Simulation summary

RPBE on rescaled PBEsol geometries run on Co (space group P63/mmc), cleavage through a sheet of Nb on Co sites in the (0001) plane, 4.78 Nb per nm² or 1 per 4 primitive cells of the plane, neutral cell, cut between atomic planes 1.98 Å apart (remark: the same calculation in PBEsol missed its lab check) finished: segregation energy per Nb atom from the bulk to the relaxed fracture surface (negative for an embrittler) = -0.08 eV, relative change in relaxed work of separation with respect to the pure crystal = -1.6 %
PBEsol on rescaled r2SCAN geometries run on Al (space group Fm-3m), cleavage through a sheet of Nb on Al sites in the (111) plane, 3.63 Nb per nm² or 1 per 4 primitive cells of the plane, neutral cell, cut between atomic planes 2.30 Å apart (remark: the same calculation in r2SCAN missed its lab check) finished: segregation energy per Nb atom from the bulk to the relaxed fracture surface (negative for an embrittler) = 0.45 eV, relative change in relaxed work of separation with respect to the pure crystal = 13.2 %
r2SCAN run on Cu (space group Fm-3m), (111) cleavage through a layer of substitutional Nb on Cu sites, niobium sheet concentration 4.52/nm², equivalent to 1 in every 4 primitive planar cells, neutral supercell, split at an interlayer distance of 2.06 Å (remark: this method missed its lab check) finished: segregation energy per Nb atom from the bulk to the relaxed fracture surface (negative for an embrittler) = -0.15 eV, relative change in relaxed work of separation with respect to the pure crystal = -3.4 %